{"formula": "Mn3FeAl4", "sg": "P4/mmm", "case": "-4.5% [001] uniaxial strain", "xc": "PET-OMat-S (machine-learned potential)", "remark": "doubtful: it relaxed to a cell whose proportions differ from the given one's by over 8%", "volume [Å³ per atom]": 12.8}